Compound & Symmetry & System & Functional & Remark & Result \\
\hline
NH substituting for Se in freestanding single-layer InSe & - & - & r2SCAN+rVV10 & - & lowest-energy charge state for a mid-gap Fermi level 0.00 e \\
ZrN & No. 225 & Ag$_{\mathrm{Zr}}$ & r2SCAN meta-GGA & not checked against measurements & Ag impurity formation energy, referenced to bulk Ag and bulk Zr 4.82 eV \\
slab model of the tetragonal HfO$_{2}$ (100) surface (P42/nmc, free-standing, 8 cation layers) & - & orientation given for a 3.6 × 3.6 × 5.2 Å bulk cell, each surface carrying 1 adsorbed HCl per 37 Å² & r2SCAN+rVV10 & not checked against measurements & distance between cation planes 1 and 2, counting inward from the surface (average of top and bottom faces) 1.448 Å; distance between cation planes 2 and 3, counting inward from the surface (average of top and bottom faces) 2.026 Å; distance between cation planes 3 and 4, counting inward from the surface (average of top and bottom faces) 1.640 Å; distance between cation planes 4 and 5, counting inward from the surface (average of top and bottom faces) 1.918 Å \\
nitrogen incorporated in place of oxygen in an amorphous oxide of In, Ga and Zn in the atomic ratio 2:1:3 & - & q = -1, nitride configuration, d(N–Zn) = 2.01 Å, d(N–In) = 2.07, 2.11, 2.19 Å & r2SCAN meta-GGA & a learned potential made the glass & maximum harmonic wavenumber ν̃_max of the defect atoms, host held fixed 710 1/cm; Bader effective charge of that N -1.50 e \\
gas-phase reaction BMe2(NHtBu) → BMe2(NH2) + Me2C=CH2 & - & - & PBE0-D3(BJ) & not checked against measurements & molar enthalpy of reaction, Δ_rH_m, at 298 K 61.3 kJ mol⁻¹; reaction entropy ΔS$_{r}$ (298 K, 1 bar) 174 J/(mol K) \\
α-quartz SiO$_{2}$ & No. 154 & Au$_{\mathrm{Si}}$, charge 0, spin 1/2, about C1 symmetry, nucleus: O with 2 Si at 1.61 to 1.62 Å, 6.05 Å from the atom with the most spin & r2SCAN on HSE06 geometries & in a test radical the isotropic part was over 25% off the all-electron value & isotropic hyperfine parameter a for ¹⁷O -2.31 MHz; ¹⁷O anisotropic HFCC A$_{aniso}$ (A∥ = A$_{iso}$ + 2A_aniso) -5.88 MHz \\
reaction Ti(Cp)* + H* → Ti* + CpH* on N/Ti-terminated TiN(100) & - & - & harmonic transition-state theory on rev-vdW-DF2 & this method missed its lab check on barriers; a lower minimum lies just before the saddle & log10(k$_{f}$/s⁻¹) at 200 °C, per site at unit coverages -10.2; log10(k$_{f}$/s⁻¹) at 300 °C, per site at unit coverages -6.1; log10(k$_{f}$/s⁻¹) at 400 °C, per site at unit coverages -3.3 \\
a-InGaZnO$_{4}$ (cooling rate 270 K/ps) & - & O atom (of a hydroxyl; neighbours Ga at 1.88 Å (which has 4 O), In at 2.24 Å (6 O), Zn at 2.25 Å (5 O); H at 1.001 Å; 1.0 Å from the defect) at interstitial H (charge +1; as a hydroxyl; nearest metals Ga at 2.3 Å, Ga at 2.7 Å, Zn at 2.7 Å, In at 2.8 Å and Zn at 3.0 Å) & HSE06 ΔSCF on r2SCAN geometries & a learned potential made the glass; without the cell's charged background, about 0.2 eV higher per unit of positive charge & O 1s core-level shift (CLS) from the mean O binding energy in the pristine film 2.24 eV \\